Calculated properties

Heusler AlPd2Sc, Al-site Ga, site fraction 1/8
functional: DFT (PBEsol)
density of states within about 0.4 eV of the Fermi level: 0.510 states/eV per atom

HgLiKF6 [P312]
functional: HSEsol
remark: doubtful: the average over energy may be far from the value at the Fermi level itself, and can even change the other way
density of states within about 0.4 eV of the Fermi level: 0.567 states/eV per atom

ZrFe6P4 [P-6m2], neutral P-on-Fe antisite (11-fold site), 33-atom cell
functional: r²SCAN-L
density of states within about 0.4 eV of the Fermi level: 0.578 states/eV per atom

CuAg2 [P3m1], Ag-site In (site 6 of 6), site fraction 1/24
functional: vdW-DF2
density of states within about 0.4 eV of the Fermi level: 0.283 states/eV per atom